low-cristobalite SiO<sub>2</sub> (101) facet terminated by single silanols at 4.9/nm², N atom (in C2H7NSSb; bonded to 2 C and Sb; accepting an H bond from O) of the adsorbed product of the step O-Sb(NMe2)2* + H2S → O-Sb(NMe2)(SH)* + HNMe2 (earlier: Sb(NMe2)3 binds at O-H and loses NMe2 as HNMe2), coverage 0.61 per nm² by PBEsol ΔSCF on r2SCAN+rVV10 geometries (remark: not checked against measurements; the product may have lower forms; less sure, as electrons probably drifted into a level that the hole pulls down) -> core-level N 1s binding-energy shift (relative to N bonded to 2 C and Sb in gaseous Sb(NMe2)3) 1.04 eV
(10-10) surface of β-Si<sub>3</sub>N<sub>4</sub> with NH<sub>2</sub> and NH coverages of 4.5 and 4.5 nm⁻², N atom (bonded to 2 C and Hf; one of 4 alike) of intact adsorbed Hf(NMe2)4, coverage 0.76 per nm² by HSE06 ΔSCF on r2SCAN+rVV10 geometries (remark: not checked against measurements) -> N 1s core-electron binding energy shift (ΔCEBE) relative to N coordinated by 2 C and one Hf in the free TDMAH molecule -2.14 eV